Simulation summary

| crystal | symmetry | theory | magnetic moment [μB per atom] |
|---|---|---|---|
| trigonal ScAl2BO2 | P-3m1, #164 | r2SCAN | 0.00 |
| Ca3Pt | Cmcm | LDA | 0.00 |
| orthorhombic VCrP | Pnma, #62 | r2SCAN | 0.00 |
| trigonal Ca3P2 | P-3m1, #164 | r2SCAN | 0.00 |
| tetragonal Be(NO3)2 | I-42d, #122 | optB86b-vdW | 0.00 |
| SnGeF4 | P21 | r²SCAN+rVV10 | 0.00 |
| tetragonal LiMg2Zr | P4/mmm, #123 | PBE | 0.00 |
| trigonal Sn2Sb12P7 | P-3, #147 | PBEsol | 0.00 |
| cubic MgPd2Sb | Fm-3m, #225 | r2SCAN | 0.00 |
| rhombohedral Rb3AsSe4 | R3c, #161 | r2SCAN | 0.00 |
| Ca2Rh3Si | R-3m | r2SCAN | 0.00 |
| trigonal Sc3AsO6 | P-3, #147 | r²SCAN+D4 | 0.00 |
| BaPt | P63/mmc | r2SCAN | 0.00 |
| Th3Si4 | P-4m2 | r2SCAN | 0.00 |
| monoclinic Hg3HfCl6 | C2/m, #12 | HSE06+D3 | 0.00 |
| rhombohedral YThS2 | R-3m, #166 | PBEsol | 0.00 |